With r²SCAN, we obtain for InGa4PAs4 (R3m) a theoretical band gap of 0.5 eV.
Calculations on orthorhombic SrB2O4 (strontium metaborate) (Cccm) with HSE06 yield a lowest optical phonon at the zone centre (negative if imaginary) of 46.76 cm⁻¹.
Calculations on tetragonal BeAu2SiSe4 (I-42m) with PET-OMAD-S (machine-learned potential) yield an elastic constant C44 of 39.31 GPa, a highest zone-centre vibration of the computed cell of 484.4 cm⁻¹, a Poisson's ratio (Hill average) of 0.342, a longitudinal speed of sound in a polycrystal of 3.839 km/s, a transverse speed of sound in a polycrystal of 1.880 km/s and an elastic Debye temperature of 225.1 K.
Calculations on trigonal BeZn2Te3 (P3m1) (under 1 GPa) with LDA+U yield a volume of 25 Å³/atom.